Simulation summary

We ran HSE06 on the (C_Si–Zn_Si) defect complex in diamond cubic Si (charge 0, spin 1, about C3v symmetry, nucleus: Si with 4 Si at 2.36 to 2.37 Å, 3.85 Å from the atom with the most spin, mean of 3 alike) and found that its spin density integrated over the atom's Voronoi cell is 0.021 electrons, its integrated s spin density inside the atomic PAW sphere is 0.001 electrons and its p-projected spin magnetization within the atom's PAW sphere is 0.010 electrons.

We ran HSE06 on a B_C center in 4H-SiC (4H polytype, charge +1, spin 1, on the quasi-cubic site of C, about Cs symmetry, nucleus: Si with 3 C at 1.86 to 1.89 Å and 1 B at 2.01 Å, 2.01 Å from the atom with the most spin, mean of 2 alike) (remark: the ground state is unsure) and found that its spin density integrated over the atom's Voronoi cell is 0.088 electrons, its p-projected spin magnetization within the atom's PAW sphere is 0.047 electrons and its N_d↑ − N_d↓ in the atom's PAW sphere is 0.019 electrons.